Compound; Space group; System; Theory; Remark; Result
NpB12; Fm-3m; (001) surface, 3.7 Å film; LDA; -; "D(E) averaged from about 0.2 eV below to about 0.2 eV above EF 0.753 states/eV per atom; spin polarisation in the vicinity of the Fermi level 40.16 %; largest atomic spin magnetic moment 3.199 μ_B"
CaMg5La2; I4/mmm; -; r²SCAN; -; D(E) averaged from about 0.2 eV below to about 0.2 eV above EF 0.744 states/eV per atom
InCuAu; -; (001)-cut slab, ca. 14 Å thick, in the ordered crystal's own setting, outermost In sites occupied by Pd; PBEsol; doubtful; D(E) averaged from about 0.2 eV below to about 0.2 eV above EF 0.451 states/eV per atom
MnPdSrGe2; I-4m2; (100) surface, 8.5 Å thick film; PBEsol; -; "D(E) averaged from about 0.2 eV below to about 0.2 eV above EF 0.449 states/eV per atom; spin polarisation in the vicinity of the Fermi level 26.40 %; largest atomic spin magnetic moment 3.413 μ_B"
Ru3NbTa2; P4/mmm; -; PBEsol; -; D(E) averaged from about 0.2 eV below to about 0.2 eV above EF 0.744 states/eV per atom
Ga4Ni2Ca3; C2/m; (010) surface, 8.6 Å thick film; HSE06; -; D(E) averaged from about 0.2 eV below to about 0.2 eV above EF 0.365 states/eV per atom
Ni2FeMn3; P4/mmm; (110) surface, 8.1 Å thick film; r²SCAN; -; "D(E) averaged from about 0.2 eV below to about 0.2 eV above EF 0.425 states/eV per atom; spin polarisation in the vicinity of the Fermi level -24.03 %; largest atomic spin magnetic moment 3.890 μ_B"
AuZr4Ge; P4/mcc; (101) surface, 4.2 Å thick film; HSE06; -; D(E) averaged from about 0.2 eV below to about 0.2 eV above EF 0.660 states/eV per atom